Calculations on the complex formed by Mg incorporated on the B sublattice and a N-on-B antisite in hexagonal BN (at the measured lattice, charge +2, C1 symmetry) with r²SCAN yield a bond length N-N (the shortest at the defect) of 1.276 Å and a net spin moment of 1 μB.
Calculations on an N atom (bonded to N and C) of intact adsorbed benzotriazole on clean anatase TiO₂(101) (coverage 0.86 per nm²) with r²SCAN+rVV10 yield a bond length N-N of 1.29 Å, a bond length N-C of 1.36 Å and a height above the adsorbate-free surface's top heavy atom of 2.2 Å.
Calculations on the complex formed by the N self-interstitial and the N self-interstitial in GaN (charge 0, C1 symmetry) with RPBE at r²SCAN's lattice yield a bond length N-N (the shortest at the defect) of 1.247 Å.
With RPBE at r²SCAN's lattice, we obtain for the complex formed by Ga incorporated on the Al sublattice and the N self-interstitial in AlN (charge +1, Cs symmetry) a bond length N-N (at the defect) of 1.278 Å.
With PBEsol at r²SCAN's lattice, we obtain for the complex formed by N incorporated on the O sublattice and N incorporated on the O sublattice in cubic Sc₂O₃ (Ia3̄, no. 206) (charge +1, C2 symmetry) a bond length N-N (at the defect) of 1.358 Å.